{"compound": "Sr0.667Ca0.333Ta2O6", "space_group": "Pnma, No. 62", "system": "random substitutional alloy", "method": "HSE06 hybrid DFT", "gaps to the conduction edge at other points (near k = (0, 0.25, 0)) [eV]": 5.22}
{"compound": "(001)-oriented Ca5Pd2Au surface", "space_group": "I4/mcm, No. 140", "system": "terminated by Au over 2 Ca and, on the other side, terminated by 2 Ca over CaPd2", "method": "r2SCAN meta-GGA", "mean surface energy [J/m²]": 0.59, "mean tensile surface stress averaged over directions [N/m]": -0.7}
{"compound": "Al8SiO14", "space_group": "Pmc21", "system": "Al and Si on each other's sites, charge: 0", "method": "r2SCAN meta-GGA", "energy to exchange two nearby atoms [eV]": -1.38}
{"compound": "(0001)-oriented ZnMnO3 surface", "space_group": "R-3, No. 148", "system": "terminated by Zn over 3 O", "method": "r²SCAN+U", "outer atoms move out from slab middle (Zn) [Å]": -0.53}
{"compound": "(101)-oriented Cs3SmP2S8 surface", "space_group": "P21/c, No. 14", "system": "terminated by Cs (out of CsS) over half a plane of S, S, S (out of CsS), CsS, 2 P (out of CsP2S), CsS (out of CsP2S), Sm, 2 S, Cs (out of CsS), 2 S, half a plane of S, S, S (out of CsS) and 2 S, from the bulk band edges", "method": "r²SCAN+rVV10", "remark": "4f levels left out", "ionization potential [eV]": 4.56}
{"compound": "hexagonal La2O3", "space_group": "P-3m1, No. 164", "system": "v_{O}–v_{La} complex", "method": "HSE06 hybrid DFT", "remark": "the host may rearrange around v_La–v_O(+2); a lower state of v_La–v_O(+2) may be missing; shallow levels aren't counted", "highest stable charge [e]": 2}
{"compound": "Zn2VN3", "space_group": "Cmc21, No. 36", "system": "Zn_{N}, 4a (0, 0.35, 0.85)", "method": "r²SCAN with HSE06 band edges", "remark": "further charges may be stable", "transition level above valence band (+3/+2) [eV]": 0.90, "transition level below conduction band (+3/+2) [eV]": 1.44, "transition level above valence band (+2/+1) [eV]": 1.68, "transition level below conduction band (+2/+1) [eV]": 0.66}
{"compound": "VNiSi", "space_group": "Pnma", "system": "(210) surface, ending in Si over V", "method": "r2SCAN meta-GGA", "surface energy [J/m2]": 2.23}